interstitial H near the interface of amorphous Al2O3 on amorphous In3GaZn2O8, 5.8 Å into the amorphous Al2O3 from interface 1, bonded to 1 O at charge +1, bonded to 2 Al at charge -1 | HISS (remark: one site in one model; one charge is only metastable; its depth differs with its charge; the same calculation in HSE06 missed its lab check) | transition level above valence band of amorphous In3GaZn2O8 (+1/0) 5.76 eV | transition level above valence band of amorphous In3GaZn2O8 (+1/-1) 4.08 eV